First-principles data

Q: What does HISS give for Ta2RhSi2 in P4/mbm?
A: The density of states within about 0.2 eV of the Fermi energy is 0.399 states/eV per atom.